First-principles data

orthorhombic Ir2VTe2 (Pnma, orthorhombic); r2SCAN+rVV10; sliding energy barrier 2.71 meV/Å²; energy barrier for interlayer sliding at the more resistant gap if two exist 2.71 meV/Å²
monoclinic NbSiTe6 (C2/m, monoclinic); r2SCAN+rVV10; sliding energy barrier 5.92 meV/Å²; energy barrier for interlayer sliding at the more resistant gap if two exist 5.92 meV/Å²
1T-TiTe2 (P-3m1); r2SCAN+rVV10; sliding energy barrier 3.35 meV/Å²; energy barrier for interlayer sliding at the more resistant gap if two exist 3.35 meV/Å²
trigonal Ce2PI2 (P-3m1, trigonal); r2SCAN+D4; sliding energy barrier 0.94 meV/Å²; energy barrier for interlayer sliding at the more resistant gap if two exist 0.94 meV/Å²
TiTe3 (P21/m); r2SCAN+rVV10; sliding energy barrier 2.28 meV/Å²; energy barrier for interlayer sliding at the more resistant gap if two exist 2.28 meV/Å²
monoclinic ordered Zr0.5Ti0.5Te2 (P2/m, monoclinic); r2SCAN+D4; sliding energy barrier 2.91 meV/Å²; energy barrier for interlayer sliding at the more resistant gap if two exist 2.91 meV/Å²
orthorhombic NbIrTe5 (Cmcm, orthorhombic); r2SCAN+rVV10; sliding energy barrier 3.34 meV/Å²; energy barrier for interlayer sliding at the more resistant gap if two exist 3.34 meV/Å²
rhombohedral Li2ReBr6 (R-3, rhombohedral); r2SCAN+rVV10; sliding energy barrier 1.25 meV/Å²
orthorhombic PdSe2 (Pbca, orthorhombic); r2SCAN+rVV10; sliding energy barrier 8.49 meV/Å²; energy barrier for interlayer sliding at the more resistant gap if two exist 8.49 meV/Å²
rhombohedral GdSbI6 (R3, rhombohedral); r2SCAN+rVV10; sliding energy barrier 1.27 meV/Å²; energy barrier for interlayer sliding at the more resistant gap if two exist 1.27 meV/Å²
monoclinic SbSe2 (C2/m, monoclinic); optB86b-vdW; sliding energy barrier 2.36 meV/Å²; energy barrier for interlayer sliding at the more resistant gap if two exist 2.36 meV/Å²
alpha-GeS; optB88-vdW; sliding energy barrier 6.84 meV/Å²; energy barrier for interlayer sliding at the more resistant gap if two exist 6.84 meV/Å²
MnOCl (P21/m); r2SCAN+rVV10; sliding energy barrier 4.31 meV/Å²; energy barrier for interlayer sliding at the more resistant gap if two exist 4.31 meV/Å²
1T-HfTe2; r2SCAN+rVV10; sliding energy barrier 3.06 meV/Å²; energy barrier for interlayer sliding at the more resistant gap if two exist 3.06 meV/Å²
Y4As3 (R-3m); r2SCAN+rVV10; sliding energy barrier 10.98 meV/Å²; energy barrier for interlayer sliding at the more resistant gap if two exist 10.98 meV/Å²
rhombohedral Gd2C (R-3m, rhombohedral); r2SCAN+rVV10; sliding energy barrier 1.82 meV/Å²; energy barrier for interlayer sliding at the more resistant gap if two exist 1.82 meV/Å²
CrTiTe5 (P21/m); r2SCAN+rVV10; sliding energy barrier 6.36 meV/Å²; energy barrier for interlayer sliding at the more resistant gap if two exist 6.36 meV/Å²
HfTeS (P3m1); r2SCAN+rVV10; sliding energy barrier 2.12 meV/Å²; energy barrier for interlayer sliding at the more resistant gap if two exist 2.12 meV/Å²
monoclinic VS5 (C2/c, monoclinic); r2SCAN+rVV10; sliding energy barrier 2.88 meV/Å²; energy barrier for interlayer sliding at the more resistant gap if two exist 2.88 meV/Å²
monoclinic Ni2CrTe3 (P21/m, monoclinic); r2SCAN+rVV10; sliding energy barrier 3.82 meV/Å²; energy barrier for interlayer sliding at the more resistant gap if two exist 3.82 meV/Å²
orthorhombic Gd2Te5 (Cmcm, orthorhombic); r2SCAN+rVV10; sliding energy barrier 4.04 meV/Å²; energy barrier for interlayer sliding at the more resistant gap if two exist 4.04 meV/Å²
rhombohedral YCl (R-3m, rhombohedral); r2SCAN+D4; sliding energy barrier 0.78 meV/Å²; energy barrier for interlayer sliding at the more resistant gap if two exist 0.78 meV/Å²
monoclinic VTe2I2 (C2/m, monoclinic); r2SCAN+D4; sliding energy barrier 1.06 meV/Å²
Cu2MnTe3 (P21/m); r2SCAN+rVV10; sliding energy barrier 4.50 meV/Å²; energy barrier for interlayer sliding at the more resistant gap if two exist 4.50 meV/Å²